First-principles data

At the r²SCAN shifted to the HSE06 gap level, LiMg₆ScO₈ (P4/mmm, #123) shows a refractive index n (λ → ∞) of 1.74, an electronic contribution to the dielectric constant of 3.04, a refractive index at 589 nm of 1.76, a long-wavelength birefringence of 0.010, a birefringence at 589 nm of 0.012 and an Abbe value of 58.
According to r²SCAN+rVV10 shifted to the HSE06 gap, NaTlSrCl₆ (P3̄1c, #163) has a refractive index n (λ → ∞) of 1.78, an electronic contribution to the dielectric constant of 3.18, a refractive index at 589 nm of 1.83, a long-wavelength birefringence of 0.014, a birefringence at 589 nm of 0.011 and an Abbe value of 21.
According to r²SCAN+U shifted to the HSE06 gap, Rb₃WF₈ (Cmc2₁, #36) has a refractive index n (λ → ∞) of 1.54, an electronic contribution to the dielectric constant of 2.37, a refractive index at 589 nm of 1.55, a long-wavelength birefringence of 0.013, a birefringence at 589 nm of 0.019 and a direct optical absorption onset E_onset at 1 μm⁻¹ of 3.60 eV.
According to r²SCAN shifted to the HSE06 gap, BaTbPuO₆ (P3̄1c, #163) has a refractive index n (λ → ∞) of 2.03, an electronic contribution to the dielectric constant of 4.14, a refractive index at 589 nm of 2.12, a long-wavelength birefringence of 0.139, a birefringence at 589 nm of 0.161 and an Abbe value of 14.